* HfIrYZn [No. 216]: DFT-PBEsol V/N 18.7 A^3/atom
* ordered YOI₀.₇₅Br₀.₂₅ [No. 8]: HSE06+D3(BJ) softest optical mode frequency at q = 0 (negative if unstable) 11.98 1/cm
* Ba2In2O5 [C2/m]: DFT-PBEsol electron band mass 0.29 mₑ
* Li₃PTe₄ [No. 215]: DFT-r2SCAN orientationally averaged effective hole mass (harmonic average) 1.413 mₑ
* Ta7Ir [Pm-3]: DFT-PBEsol electron-phonon resistivity at 300 K 58.8 uOhm cm
* Ag₄Mg₂Sr [No. 139]: vdW-DF2 (remark: doubtful) electronic DOS in a window of about ±0.2 eV centered on the Fermi energy 0.357 states/eV per atom
* ordered Mg₀.₂Cd₀.₈Te [No. 119]: DFT (LDA) orientationally averaged effective hole mass (harmonic average) 0.184 mₑ
* ordered Ca₅Mg₀.₅Cd₀.₅ [No. 139]: DFT-r2SCAN formation energy -0.07 eV/atom